Computed values

Calculations on Ge-doped GaAs (2.3×10¹³ cm⁻³) under +0.6% strain with VASP (PBEsol) (remark: the next with an even envelope) yield an energy difference between the ground state and the next level of 15.7 meV.

With VASP (r²SCAN), we obtain for GaP:Mg ([Mg] = 2×10¹⁶ cm⁻³, ε = +0.6%) (remark: the next with an even envelope) an energy difference between the ground state and the next level of 33.3 meV.

With effective-mass theory with HSE06 parameters and dopant level, we obtain for gallium-doped silicon (4×10¹⁴ cm⁻³) at a strain of +0.32% (remark: the next with an even envelope) an energy difference between the ground state and the next level of 23.2 meV.

With effective-mass theory with HSE06 parameters and dopant level, we obtain for GaAs with 2×10¹³ cm⁻³ Zn at +0.55% strain (remark: the next with an even envelope) an energy difference between the ground state and the next level of 16.5 meV.

Calculations on Si with 1.5×10¹³ cm⁻³ Al at +0.42% strain with VASP (r²SCAN) (remark: the next with an even envelope) yield an energy difference between the ground state and the next level of 30.5 meV.

Calculations on +0.36%-strained Si with B concentration 7×10¹³ cm⁻³ with VASP (PBEsol) (remark: the next with an even envelope) yield an energy difference between the ground state and the next level of 24.2 meV.

Calculations on InP:Mg ([Mg] = 5×10¹⁶ cm⁻³, ε = +0.4%) with VASP (PBEsol) (remark: the next with an even envelope) yield an energy difference between the ground state and the next level of 15.8 meV.